Simulation summary

We ran SCAN on SiGe (Imm2) (at 1 GPa) and found that its theoretical smallest valence-to-conduction band gap at the same k-point is 0.561 eV. We ran TPSS on trigonal MgCd2SSe2 (P3m1, trigonal) and found that its atomic volume is 21.5 A^3/atom. When trigonal Ca2Al2S2Se3 (P-3m1, trigonal) is calculated with r2SCAN+D3(BJ) (remark: without LO-TO splitting), the highest optical phonon frequency at Γ is 581 cm^-1. We ran r2SCAN on trigonal V2Fe (P-3m1, trigonal) and found that its electronic density of states near the Fermi level (within about 0.2 eV) is 0.448 states/eV per atom.